According to r2SCAN, Y6Si2SeS3 (space group C2/m) has a Re εr at 633 nm wavelength of 3.1 and an imaginary part of the relative permittivity at 633 nm of 8.5.
According to r2SCAN+rVV10, N2H4·H2O (space group #152) has an energy above the ground-state hull of 141 meV atom⁻¹, a crystal binding energy relative to isolated atoms of 3.38 eV per atom and a theoretical density of 1.19 g/cm³.